Computed values

CsBiSTe (R3m), (11-20) surface, 6.5 Å film by r2SCAN => ionization potential (IP) 4.9 eV